| Compound | Symmetry | Theory | Result |
|---|---|---|---|
| CsPaN2 | R-3m, rhombohedral | r2SCAN meta-GGA | mean Bader charge on cesium atoms 0.73 e; mean Bader charge on protactinium atoms 2.52 e; mean Bader charge on nitrogen atoms -1.63 e |
| Cu2Au3Zn4 | Immm, orthorhombic | r2SCAN meta-GGA | mean Bader charge on copper atoms 0.18 e; mean Bader charge on gold atoms -0.60 e; mean Bader charge on zinc atoms 0.36 e |
| K2Li2ZrO4 | C2/m, monoclinic | r2SCAN meta-GGA | mean Bader charge on potassium atoms 0.82 e; mean Bader charge on lithium atoms 0.87 e; mean Bader charge on zirconium atoms 2.58 e; mean Bader charge on oxygen atoms -1.49 e |
| La6RhAg5 | Cmmm | r2SCAN meta-GGA | mean Bader charge on lanthanum atoms 1.30 e; mean Bader charge on rhodium atoms -1.83 e; mean Bader charge on silver atoms -1.19 e |
| C10H16Cl5Cu3N4Se2 | C2/c, monoclinic | r²SCAN+rVV10 | mean Bader charge on nitrogen atoms -1.32 e; mean Bader charge on hydrogen atoms 0.10 e; mean Bader charge on copper atoms 0.63 e; mean Bader charge on carbon atoms 0.46 e; mean Bader charge on selenium atoms 0.23 e; mean Bader charge on chlorine atoms -0.66 e |
| Sr2Y2Sn2S | I4/mmm, tetragonal | r2SCAN meta-GGA | mean Bader charge on strontium atoms 1.40 e; mean Bader charge on yttrium atoms 1.62 e; mean Bader charge on tin atoms -2.19 e; mean Bader charge on sulfur atoms -1.67 e |
| K2AgEuCl6 | R-3m, rhombohedral | r²SCAN+rVV10 | mean Bader charge on potassium atoms 0.91 e; mean Bader charge on silver atoms 0.73 e; mean Bader charge on europium atoms 1.89 e; mean Bader charge on chlorine atoms -0.74 e |
| Sr4N2Se | Cmcm, orthorhombic | r2SCAN meta-GGA | mean Bader charge on strontium atoms 1.38 e; mean Bader charge on nitrogen atoms -2.01 e; mean Bader charge on selenium atoms -1.52 e |
| Sc4Ru5Ga | P4/mmm | r2SCAN meta-GGA | mean Bader charge on scandium atoms 1.48 e; mean Bader charge on ruthenium atoms -1.26 e; mean Bader charge on gallium atoms 0.36 e |
| TiFeP | P21/m | r2SCAN meta-GGA | mean Bader charge on titanium atoms 1.41 e; mean Bader charge on iron atoms 0.06 e; mean Bader charge on phosphorus atoms -1.48 e |
| YMg3Pt2 | C2/m, monoclinic | r2SCAN meta-GGA | mean Bader charge on yttrium atoms 1.74 e; mean Bader charge on magnesium atoms 1.44 e; mean Bader charge on platinum atoms -3.03 e |
| Ti4TaMn5 | P4/mmm, tetragonal | r2SCAN meta-GGA | mean Bader charge on titanium atoms 1.11 e; mean Bader charge on tantalum atoms 0.64 e; mean Bader charge on manganese atoms -1.02 e |
| Ba2CuAgN | P2_1/m, monoclinic | r²SCAN+rVV10 | mean Bader charge on barium atoms 1.27 e; mean Bader charge on copper atoms -0.10 e; mean Bader charge on silver atoms -0.82 e; mean Bader charge on nitrogen atoms -1.62 e |
| Mg4PdGa3 | Pmm2, orthorhombic | r2SCAN meta-GGA | mean Bader charge on magnesium atoms 1.53 e; mean Bader charge on palladium atoms -2.00 e; mean Bader charge on gallium atoms -1.37 e |
| HfCo2B2 | I4/mmm, tetragonal | r2SCAN meta-GGA | mean Bader charge on hafnium atoms 1.87 e; mean Bader charge on cobalt atoms -0.26 e; mean Bader charge on boron atoms -0.67 e |
| Ca2Cu3Ga4 | Fmmm, orthorhombic | r2SCAN meta-GGA | mean Bader charge on calcium atoms 1.35 e; mean Bader charge on copper atoms -0.45 e; mean Bader charge on gallium atoms -0.33 e |
| NaCd2AlSe4 | I-42m, tetragonal | r²SCAN+rVV10 | mean Bader charge on sodium atoms 0.84 e; mean Bader charge on cadmium atoms 0.82 e; mean Bader charge on aluminum atoms 2.25 e; mean Bader charge on selenium atoms -1.18 e |
| SrIrGa3Al | Pmma | r2SCAN meta-GGA | mean Bader charge on strontium atoms 1.34 e; mean Bader charge on iridium atoms -2.63 e; mean Bader charge on gallium atoms -0.17 e; mean Bader charge on aluminum atoms 1.80 e |
| MgRhPt2 | P4/mmm, tetragonal | r2SCAN meta-GGA | mean Bader charge on magnesium atoms 1.65 e; mean Bader charge on rhodium atoms -0.27 e; mean Bader charge on platinum atoms -0.69 e |
| BaIn6Sn | P4/mmm | r2SCAN meta-GGA | mean Bader charge on barium atoms 1.30 e; mean Bader charge on indium atoms -0.15 e; mean Bader charge on tin atoms -0.40 e |
| lacunar spinel GaV4S8 | F-43m, cubic | r2SCAN meta-GGA | mean Bader charge on gallium atoms 1.30 e; mean Bader charge on vanadium atoms 1.50 e; mean Bader charge on sulfur atoms -0.91 e |
| K3ScSb2Se6 | C2/m, monoclinic | r²SCAN+rVV10 | mean Bader charge on potassium atoms 0.79 e; mean Bader charge on scandium atoms 1.81 e; mean Bader charge on antimony atoms 1.09 e; mean Bader charge on selenium atoms -1.06 e |
| CaIrPtAl2 | P4/nmm, tetragonal | r2SCAN meta-GGA | mean Bader charge on calcium atoms 1.45 e; mean Bader charge on iridium atoms -2.19 e; mean Bader charge on platinum atoms -3.12 e; mean Bader charge on aluminum atoms 1.93 e |
| Rh5SnP | P4/mmm, tetragonal | r2SCAN meta-GGA | mean Bader charge on rhodium atoms -0.18 e; mean Bader charge on tin atoms 0.92 e; mean Bader charge on phosphorus atoms 0.00 e |